Computed values

Formula; Space group; Case; Functional; Remark; Result
Zn2MgSe2Te; Imm2, orthorhombic; -; PBEsol; -; "lowest optical phonon at the zone centre (negative if imaginary) 51.35 cm⁻¹; mean lattice thermal conductivity at 300 K 8.469 W/(m K); mean lattice thermal conductivity at 300 K with a single isotope of each element 8.788 W/(m K)"
ZnAgAu2; P4/mmm, tetragonal; -; r²SCAN; -; lowest optical phonon at the zone centre (negative if imaginary) 61.10 cm⁻¹
NiV4; C2/m, monoclinic; +3% biaxial strain parallel to (001), zero out-of-plane strain; PET-OMat-S (machine-learned potential); -; lowest optical phonon at the zone centre (negative if imaginary) 116.8 cm⁻¹
AlNaAsH; P6_3mc, hexagonal; at 12 GPa; r²SCAN; -; "lowest optical phonon at the zone centre (negative if imaginary) 93.33 cm⁻¹; mean electronic relative permittivity 6.159; long-wavelength refractive index (mean over directions) 2.482; birefringence (extraordinary less ordinary index) -0.361"
HgRh2Nb; I4/mmm, tetragonal; ε_biax = +1% in the (001) plane; SevenNet-l3i5 (machine-learned potential); doubtful: it relaxed to a cell whose proportions differ from the given one's by over 8%; lowest optical phonon at the zone centre (negative if imaginary) -59.29 cm⁻¹
ordered Ga0.25Al0.75N; C2/m, monoclinic; at 12 GPa; r²SCAN; -; "lowest optical phonon at the zone centre (negative if imaginary) 220.9 cm⁻¹; mean lattice thermal conductivity at 300 K 38.91 W/(m K); mean lattice thermal conductivity at 300 K with a single isotope of each element 39.33 W/(m K)"
ScHgRbF6; P312, trigonal; -; PBEsol; -; "lowest optical phonon at the zone centre (negative if imaginary) 47.71 cm⁻¹; mean electronic relative permittivity 2.262; long-wavelength refractive index (mean over directions) 1.504; birefringence (extraordinary less ordinary index) -0.124"
ordered Sn0.2Si0.4Ge0.4; Cm, monoclinic; at 0.5 GPa; r²SCAN; -; lowest optical phonon at the zone centre (negative if imaginary) 60.77 cm⁻¹
Pd2PtAg; P4/mmm, tetragonal; -; EAM (force field); -; lowest optical phonon at the zone centre (negative if imaginary) 114.6 cm⁻¹
Sn4AgIr; P4/mmm, tetragonal; -; PBEsol; -; lowest optical phonon at the zone centre (negative if imaginary) 66.23 cm⁻¹
Ta2Ru3IrAl2; P4mm; -; MACE-MPA-0 (machine-learned potential); -; lowest optical phonon at the zone centre (negative if imaginary) 67.77 cm⁻¹
Zn2NbHf; Fm-3m, cubic; -; HSE06; -; lowest optical phonon at the zone centre (negative if imaginary) 142.0 cm⁻¹
BeSe (beryllium selenide); P-3m1, trigonal; -; rVV10; -; lowest optical phonon at the zone centre (negative if imaginary) 85.87 cm⁻¹
LiIrS2; P-3m1; -; LDA; -; lowest optical phonon at the zone centre (negative if imaginary) 171.7 cm⁻¹
Sb2Te2O7; C2/m, monoclinic; -; MACE-MPA-0 (machine-learned potential); -; lowest optical phonon at the zone centre (negative if imaginary) -71.55 cm⁻¹
LiSr2CuO4; P4/mmm; -; PET-OMat-S+D3(BJ) (machine-learned potential); -; "lowest optical phonon at the zone centre (negative if imaginary) 115.2 cm⁻¹; mean lattice thermal conductivity at 300 K 6.855 W/(m K); lattice thermal conductivity across the c axis at 300 K 6.176 W/(m K); lattice thermal conductivity along the c axis at 300 K 8.213 W/(m K); mean lattice thermal conductivity at 300 K with a single isotope of each element 6.923 W/(m K)"
Zn2BeOTe2; P6_3mc, hexagonal; -; r²SCAN; -; lowest optical phonon at the zone centre (negative if imaginary) -101.8 cm⁻¹
ZnPbS2; Pmn2_1, orthorhombic; at 2 GPa; rVV10; -; lowest optical phonon at the zone centre (negative if imaginary) 18.66 cm⁻¹
Zn4SeTe3; Pmm2; -; PET-MAD-S 1.6+D3(BJ) (machine-learned potential); -; "lowest optical phonon at the zone centre (negative if imaginary) 51.49 cm⁻¹; mean lattice thermal conductivity at 300 K 15.34 W/(m K); mean lattice thermal conductivity at 300 K with a single isotope of each element 15.91 W/(m K)"
CuPt3; I4/mmm, tetragonal; in the unit cell of Co3Cu; MACE-MPA-0 (machine-learned potential); -; lowest optical phonon at the zone centre (negative if imaginary) 195.9 cm⁻¹
V3Cu; Cmmm; at 10 GPa; r²SCAN; -; lowest optical phonon at the zone centre (negative if imaginary) 104.9 cm⁻¹
AgAlS2; R-3m; -; r²SCAN; -; lowest optical phonon at the zone centre (negative if imaginary) 68.00 cm⁻¹
ordered Zr0.5Ti0.5Se2; C2/m, monoclinic; -; rVV10; -; lowest optical phonon at the zone centre (negative if imaginary) -88.63 cm⁻¹
NbO (niobium monoxide); Pm-3m, cubic; +0.5% axial strain in the [111] direction; HSE06; -; lowest optical phonon at the zone centre (negative if imaginary) 138.2 cm⁻¹